DFT results

Formula & Space group & Functional & Mean distance between the sodium site and the 15 closest atoms [angstrom] \\
\hline
Na3RbAg2Bi2 & Pm & HSE06 & 3.789 \\